DFT results

wurtzite GaN [P6_3mc, hexagonal], substitutional Li on the Ga site, neutral, 2 unpaired electrons; PBEsol (remark: from a small supercell, whose images affect the defect strongly); Li–N interatomic distance (2 closest N neighbours): 2.04 angstrom; Li–N distance (3rd nearest N atom): 2.05 angstrom; separation between lithium and its 4th closest neighboring nitrogen atom: 2.06 angstrom